r2SCAN+rVV10 predicts that InScTe3 (Cmc2_1, No. 36) has a pressure coefficient of the highest-frequency mode of 7.1 cm-1/GPa, a mode Grüneisen parameter γ(ω_max) of 0.75, a minimum mode Grüneisen parameter for frequencies at or above 50 cm-1 of 0.3 and an elastic bulk modulus of 25 GPa.

r2SCAN meta-GGA gives IrLaSr2O6 (P2_1/c, No. 14) (remark: has imaginary modes; may be too low, without LO-TO splitting) a highest phonon frequency ω_max of 721 cm^-1.